{"formula": "Ba5Nb4O15", "sg": "P-3m1, no. 164", "xc": "DFT-r2SCAN", "band edge's slope at 300 K (conduction edge at a fixed lattice) [meV/K]": -0.17, "band edge's zero point shift (conduction edge at a fixed lattice) [meV]": -226, "band edge's shift at 300 K (conduction edge at a fixed lattice) [meV]": -243}
{"formula": "monoclinic arsenic triselenide", "sg": "P2_1/c, no. 14", "xc": "DFT-r2SCAN", "band edge's slope at 300 K (conduction edge at a fixed lattice) [meV/K]": -0.48, "band edge's zero point shift (conduction edge at a fixed lattice) [meV]": -63, "band edge's shift at 300 K (conduction edge at a fixed lattice) [meV]": -166}
{"formula": "gamma-magnesium orthogermanate", "xc": "DFT-r2SCAN", "band edge's slope at 300 K (conduction edge at a fixed lattice) [meV/K]": -0.23, "band edge's zero point shift (conduction edge at a fixed lattice) [meV]": -202, "band edge's shift at 300 K (conduction edge at a fixed lattice) [meV]": -233}
{"formula": "silver zinc tin sulfide (Ag2ZnSnS4)", "sg": "I-42m, no. 121", "xc": "DFT-r2SCAN", "band edge's slope at 300 K (conduction edge at a fixed lattice) [meV/K]": -0.04, "band edge's zero point shift (conduction edge at a fixed lattice) [meV]": -33, "band edge's shift at 300 K (conduction edge at a fixed lattice) [meV]": -31}